Simulation summary

r²SCAN predicts that 4H-copper has a polycrystalline shear wave velocity of 2.426 km/s and a Debye characteristic temperature from elastic data of 359.9 K. Experimentally, Cu (Fm-3m) has a transverse speed of sound of 2325 m/s (298 K, annealed) and a Debye temperature of 342 K (from elastic constants).